First-principles data

HSE06 run on Ca2CuZn3 (#166) finished: density of electronic states g(E) within roughly 0.2 eV on either side of the Fermi level = 0.463 states/eV per atom
rMS-RPBEl run on Au3Zn (#187) finished: ΔE_f = -0.1 eV per atom